Calculations on CsCl-type ScZn with DFT-r2SCAN yield a high-energy cut-off of the phonon spectrum of 31 meV.
With DFT-r2SCAN, we obtain for NiSi2 in Fm-3m a high-energy cut-off of the phonon spectrum of 52 meV.
Calculations on NiCuAuZn in Pmmm with PBEsol+SOC yield a high-energy cut-off of the phonon spectrum of 30 meV.
With PBEsol+SOC, we obtain for AuCu3-type LaPb3 a high-energy cut-off of the phonon spectrum of 15 meV.
With DFT-r2SCAN, we obtain for TiRhSi in Pnma a high-energy cut-off of the phonon spectrum of 52 meV.
With PBEsol+SOC, we obtain for HgSb2 in P-3m1 a high-energy cut-off of the phonon spectrum of 19 meV.
Calculations on Ti3ZnC in Pm-3m with DFT-r2SCAN yield a high-energy cut-off of the phonon spectrum of 88 meV.
With DFT-r2SCAN, we obtain for orthorhombic WP2 a high-energy cut-off of the phonon spectrum of 68 meV.